Computed values

PtRh₄ (No. 71) by r2SCAN meta-GGA => Rh 4d PDOS at EF (states/eV/Rh atom) 1.37, Pt 5d PDOS at EF (states/eV/Pt atom) 1.02
La₃Rh₄Sb₄ (No. 71) by r2SCAN meta-GGA => 5s-projected electron count per Sb site in the occupied bands 1.5, normalized first moment of the occupied Sb 5s projected density of states about EF -10.06 eV, 5p-projected electron count per Sb site in the occupied bands 3.4, normalized first moment of the occupied Sb 5p projected density of states about EF -3.50 eV
DyLi₂S₄Y (No. 10) by HSE06 hybrid DFT (remark: 4f levels left out) => calculated band gap 2.87 eV
GaInPd₂ (No. 123) by r2SCAN meta-GGA => ε2 at 3 eV excluding the intraband (Drude) term 8.9, ε2 at 5 eV excluding the intraband (Drude) term 7.5